Ba$_3$Au$_4$Al$_4$ [I$\bar{4}$2m, No. 121]; GGA-PBEsol; near-Fermi-level density of states (DOS, window half-width ≈ 0.4 eV) 0.645 states/eV per atom